crystal & symmetry & system & theory & remark & lattice thermal conductivity perpendicular to the c axis at 300 K [W/mK] & κph(300 K) along c [W/mK] \\
\hline
4H-silicon carbide & #186 & Fe_{C} center, 4H polytype, quasi-cubic (k) C site, q = +1, 1 unpaired electron, Fe relaxed off-site into an interstitial-plus-vacancy-like configuration, no free-carrier scattering, 1×10²⁰ cm⁻³ & HSE06 (partly with r²SCAN force constants) + T-matrix and Boltzmann transport & the same calculation in r2SCAN missed its lab check on dopants that give free carriers; the defect's scattering is probably a little low; leaves out scattering by the defect's spin or reorientation; may not be converged in the phonon mesh; from a small supercell, whose images affect the defect strongly & 160 & 146 \\